First-principles data

α-quartz SiO2, As at the Si position (As_{Si}), charge +1, atom: O with 1 As at 1.68 Å and 1 Si at 1.68 Å, 1.7 Å from the defect by r²SCAN ΔSCF (remark: such values missed their lab check) → O 1s core-level shift relative to the perfect crystal 2.04 eV, O 1s BE shift due to initial-state effects, relative to the perfect lattice 2.52 eV, core-hole screening component of the oxygen 1s XPS chemical shift vs. the defect-free crystal -0.48 eV
pristine surface of amorphous InGaZnO4, O atom (bonded to N) of intact adsorbed N2O, 0.86 nm⁻² coverage by HSE06 ΔSCF on r²SCAN+rVV10 geometries (remark: not checked against measurements; one small patch, and a learned potential made the glass; less sure, as electrons probably drifted into a level that the hole pulls down) → O 1s core-electron binding energy shift (ΔCEBE) relative to O bound to N in an isolated N2O molecule 0.04 eV